Q: What does derived from HSE06, and from the study of self-trapping (r²SCAN+rVV10, with the carrier's self-interaction removed) give for Na3TlBr6 (space group P21/c)?
A: The computed band gap less the depth of the self-trapped hole's level is 0.78 eV.

Task: estimate the derived from HSE06, and from the study of self-trapping (r²SCAN+rVV10, with the carrier's self-interaction removed) result for PbFCl-type bismuth oxybromide.
Answer: computed band gap less the depth of the self-trapped hole's level 1.83 eV